Computed values

According to VASP (PBEsol, Makov-Payne), a gate stack of 5 nm HfO2 on 4 nm SiO2 with isolated Sn dopants in the HfO2 has a binding energy of 0.000 eV, a memory window of 3.50 V, a log10 of the retention time in s of 7.84 and a log10 of the erase time in s of -3.66.

At the VASP (PBE-D3) level, the C2H4 adsorbate at the calcium center in the (001) surface of MgO shows a binding energy of 0.296 eV.